Simulation summary

orthorhombic Lu3 Na1 O12 Rb4 Ta2 [P2₁2₁2, orthorhombic], gap: HSE06, wavelength: 589, thickness: 500 by r²SCAN with independent particles and HSE06's gap => polarization anisotropy of the absorption onset 0.10 eV, abs. coeff. (589 nm) 0.00 per μm, maximum theoretical power conversion efficiency (PCE) of a solar absorber layer 500 nm thick 0.0 %, independent-particle electronic dielectric constant 3.28, Abbe number 40.7
Li2Nb4O11 [R3c], gap: HSE06, wavelength: 589, thickness: 500 by r²SCAN with independent particles and HSE06's gap => polarization anisotropy of the absorption onset 0.01 eV, abs. coeff. (589 nm) 0.00 per μm, maximum theoretical power conversion efficiency (PCE) of a solar absorber layer 500 nm thick 0.0 %, independent-particle electronic dielectric constant 4.83, Abbe number 22.1
monoclinic La2 O11 Ti4 [P2₁, monoclinic], gap: HSE06, wavelength: 589, thickness: 500 by r²SCAN with independent particles and HSE06's gap => polarization anisotropy of the absorption onset 0.04 eV, abs. coeff. (589 nm) 0.00 per μm, maximum theoretical power conversion efficiency (PCE) of a solar absorber layer 500 nm thick 0.1 %, independent-particle electronic dielectric constant 5.45, Abbe number 20.2
monoclinic F10 Si3 [Pm, monoclinic], gap: HSE06, wavelength: 589, thickness: 500 by r²SCAN with independent particles and HSE06's gap => polarization anisotropy of the absorption onset 4.53 eV, abs. coeff. (589 nm) 0.00 per μm, maximum theoretical power conversion efficiency (PCE) of a solar absorber layer 500 nm thick 3.2 %, independent-particle electronic dielectric constant 1.76, Abbe number 9.6